DFT results

| compound | symmetry | functional | result |
|---|---|---|---|
| Ga₃In₅P₃Sb₅ | Pm, monoclinic | r2SCAN | lattice parameter a 7.538 Å; b 4.345 Å; c-axis length 14.44 Å; D_calc 5.291 g/cm³; mean NN distance 2.575 Å; β (conventional cell) 99.85 ° |
| In2AlP2Sb | Imm2 | PBEsol | lattice parameter a 4.187 Å; b 4.227 Å; c-axis length 17.84 Å; D_calc 4.631 g/cm³; mean NN distance 2.524 Å; distance from aluminum to the closest atom in its first coordination shell 2.433 Å |